Calculated properties

Ca2CoPt3Si4 (No. 115), neutral missing Si atom (V_Si) (site 1 of 3), supercell size: 30 atoms by DFT-r2SCAN -> average DOS within approximately ±0.4 eV of the Fermi level 0.465 states/eV per atom, spin polarization near the Fermi level 2.40 %, highest spin magnetic moment among all atomic sites 1.043 μ_B
Y3Ru3Zn8 (No. 12), neutral Ru self-interstitial (Ru_i), supercell size: 28 atoms by DFT-r2SCAN -> average DOS within approximately ±0.4 eV of the Fermi level 0.558 states/eV per atom
HgSb2 (P-3m1) by r2SCAN+SOC -> average DOS within approximately ±0.4 eV of the Fermi level 0.333 states/eV per atom
ZrPt2S2Te4 (P3m1), neutral S vacancy (site 2 of 2), 36-atom cell by r2SCAN+rVV10 -> average DOS within approximately ±0.4 eV of the Fermi level 0.340 states/eV per atom
NbWS3Se (P3m1), Sb substituting for S (site 2 of 6), 1 in 24 by rVV10 -> average DOS within approximately ±0.4 eV of the Fermi level 0.496 states/eV per atom
Zr2WMo3 (R-3m), Ti substituting for W, 1 in 4 by r2SCAN+SOC -> average DOS within approximately ±0.4 eV of the Fermi level 0.632 states/eV per atom
VW2Ge3Si3 (No. 107), In substituting for Ge (In_Ge) (next to 1 Ge, 4 Si, 1 V and 4 W), 1 of 12 replaced by r2SCAN+SOC -> average DOS within approximately ±0.4 eV of the Fermi level 0.286 states/eV per atom
Ba4PtPd2 (I-42d), neutral Pt vacancy, 28-atom cell by DFT-r2SCAN -> average DOS within approximately ±0.4 eV of the Fermi level 0.569 states/eV per atom
Ca4SnP (No. 123), neutral missing P atom (V_P), supercell size: 24 atoms by r2SCAN+SOC -> average DOS within approximately ±0.4 eV of the Fermi level 0.420 states/eV per atom
ordered ZrSi0.5Ge0.5 (No. 26) by DFT-PBEsol -> average DOS within approximately ±0.4 eV of the Fermi level 0.298 states/eV per atom
TiTaC2 (No. 141), Si substituting for C (Si_C), 1 of 16 replaced by r2SCAN-L -> average DOS within approximately ±0.4 eV of the Fermi level 0.302 states/eV per atom
In4N2PAs (R3m), O substituting for N (site 2 of 2), 1 in 8 by DFT-PBEsol -> average DOS within approximately ±0.4 eV of the Fermi level 0.137 states/eV per atom
IrPdCo2Si2 (No. 99) by DFT-PBEsol -> average DOS within approximately ±0.4 eV of the Fermi level 1.014 states/eV per atom, spin polarization near the Fermi level -18.96 %, G_H 80.49 GPa, modulus of elasticity (Hill average) 217.4 GPa, elastic stiffness c11 313.6 GPa, elastic stiffness c12 194.4 GPa
ordered SrMg0.8Zn0.2 (No. 123), Hg substituting for Zn (Hg_Zn), 1 of 4 replaced by DFT-r2SCAN -> average DOS within approximately ±0.4 eV of the Fermi level 0.812 states/eV per atom
Ni3In (No. 194) by rVV10 -> average DOS within approximately ±0.4 eV of the Fermi level 1.162 states/eV per atom, spin polarization near the Fermi level -17.68 %, highest spin magnetic moment among all atomic sites 0.168 μ_B
Ti2Ta (No. 11), Ag substituting for Ti (Ag_Ti) (site 1 of 8), 1 of 32 replaced by DFT-PBEsol -> average DOS within approximately ±0.4 eV of the Fermi level 1.536 states/eV per atom